Task: estimate the DFT-PBEsol result for an isolated Cu adatom on a monolayer of Ir grown pseudomorphically on Cu(111) (remark: not checked against measurements; probably depends on the cell's size; the added element's arrangement is assumed).
Answer: hopping barrier along the easiest diffusion direction 0.160 eV